DFT results

PtSbSe in Pmn21, (010) surface plane, 10.3 Å thick layer
functional: DFT (PBEsol)
calculated energy band gap: 0.00 eV

Zr5Ti4Ir4 in I4/m, (110) surface, 22.4 Å film
functional: r²SCAN+SOC
mean density of states in a window of roughly ±0.2 eV centred on EF: 0.880 states/eV per atom

ScNi5Al4 in P4/mmm, Cu substituting for Ni (14-fold site), 1 in 20
functional: r2SCAN meta-GGA
length of lattice vector a: 2.890 Å
length of lattice vector c: 14.98 Å
average nearest-neighbor distance at the 14-coordinate dopant site: 2.675 Å
volumetric strain based on volume per atom: 0.431 %

V3Mo3Al in P-1
functional: HSE06 hybrid DFT
mean density of states in a window of roughly ±0.4 eV centred on EF: 0.572 states/eV per atom

La3Bi2S (lanthanum bismuth sulfide) in P-3m1, P replacing S, 1 out of 4
functional: DFT (PBEsol)
substitutional energy: 1.11 eV

WMo2Se4Te2 in Cm
functional: HSE06+D3(BJ)
calculated smallest direct gap: 1.787 eV

Nb2Mo3N5 (niobium molybdenum nitride) in P-6m2, neutral vacant Mo site (site 1 of 2), 40-atom host supercell
functional: DFT (PBEsol)
mean density of states in a window of roughly ±0.4 eV centred on EF: 0.377 states/eV per atom

intermetallic Rh2In2Sn in P4/mbm, (100) surface plane, 10.6 Å thick layer
functional: HSE06 hybrid DFT
WF: 4.43 eV